{"compound": "Zr4Zn3", "space_group": "P6/mmm", "system": "(20-21) surface", "method": "r²SCAN", "WF [eV]": 3.58}
{"compound": "CClGdN2", "space_group": "P21/m", "method": "r²SCAN", "bulk elastic modulus [GPa]": 89}
{"compound": "Ge2LuNi2", "space_group": "I4/mmm", "method": "r²SCAN+rVV10", "average volume per atom [Å^3/atom]": 15.2}
{"compound": "La4Pt3Ga", "space_group": "Pmm2", "method": "r²SCAN", "bulk elastic modulus [GPa]": 77}
{"compound": "wurtzite CdSe", "space_group": "P63mc", "method": "the study of doping limits (r²SCAN+rVV10, against HSE06's band edges)", "depth of the n-type pinning level below the bottom of the conduction band [eV]": -0.858, "p-type Fermi level limit above Ev [eV]": -0.22}
{"compound": "LiBaN", "space_group": "Pnma", "method": "HSE06", "theoretical E_gap [eV]": 1.31}
{"compound": "edgarbaileyite (Hg6O7Si2)", "method": "r²SCAN", "formation enthalpy [eV per atom]": -1.41}
{"compound": "BaO6PdTe (11-22) surface", "space_group": "P312", "method": "r²SCAN", "γ_surf [J/m^2]": 1.06}
{"compound": "Ir3Zr5", "space_group": "P63/mcm", "method": "r²SCAN", "ρ [g cm⁻³]": 11.10, "cohesion energy [eV per atom]": 7.04, "D(EF) [per eV per atom]": 0.83}
{"compound": "Sc2Si4Ti3", "space_group": "P21/c", "method": "r²SCAN", "shear modulus [GPa]": 91, "Young's modulus [GPa]": 220}
{"compound": "Sr2Cu2ThS5", "space_group": "C2/m", "method": "HSE06", "magnetization M [μB per atom]": 0.00}
{"compound": "BiIn2Se", "space_group": "P-3m1", "system": "neutral Se vacancy, Se-rich", "method": "r²SCAN+rVV10", "formation enthalpy [eV]": 1.50}
{"compound": "LiPt7", "space_group": "Fm-3m", "method": "r²SCAN", "formation enthalpy [eV per atom]": -0.27}
{"compound": "Ga3Sc5", "space_group": "C2/m", "method": "r²SCAN", "elongation ratio of the Wulff shape": 1.01, "degree of flatness of the equilibrium particle shape": 1.113, "Wulff area ratio A_{hkl}/A_total for the dominant form [%]": 16, "area-weighted mean surface energy from the Wulff construction [J/m^2]": 1.38, "5 nm particle formation energy [eV per atom]": -0.373, "degree of sphericity of the equilibrium crystal habit": 0.97}
{"compound": "Mg2NSb (20-21) surface", "space_group": "P63/mmc", "method": "r²SCAN", "γ_surf [J/m^2]": 0.95}
{"compound": "CrF3", "space_group": "R-3c", "method": "HSE06", "theoretical E_gap [eV]": 5.35}
{"compound": "In2ZrSe3", "space_group": "P21/m", "system": "(100) surface", "method": "the study of adsorption in HSE06+D4 (starting from r²SCAN+rVV10's structures)", "S* adsorption energy ΔE_ads (hybrid DFT, HSE06+D4) [eV]": 0.04}
{"compound": "Bi2Ca3O", "space_group": "Pbam", "method": "r²SCAN+rVV10", "shear modulus [GPa]": 18, "Young's modulus [GPa]": 48}
{"compound": "Lu2O6W", "space_group": "P2/c", "method": "DD-r²SCANH with spin-orbit coupling", "theoretical E_gap [eV]": 5.38}
{"compound": "GeU3 (111) surface", "space_group": "Pm-3m", "method": "r²SCAN", "WF [eV]": 3.48}
{"compound": "PbCeV2O8", "space_group": "I-4", "method": "r²SCAN+U", "bulk elastic modulus [GPa]": 128}
{"compound": "As4Be7P12Si8Zn", "space_group": "P1", "method": "HSE06", "theoretical fundamental gap including spin–orbit effects [eV]": 1.62, "ρ [g cm⁻³]": 3.05, "formation energy ΔEcp relative to the most competing phases [meV/atom]": 16}
{"compound": "2H-AgCoO2 (10-10) surface", "system": "nonmagnetic calculation", "method": "r²SCAN+U+rVV10", "valence band maximum below the vacuum level [eV]": 5.26}
{"compound": "I4NaY (11-1) surface", "space_group": "P2/c", "method": "r²SCAN", "γ_surf [J/m^2]": 0.14}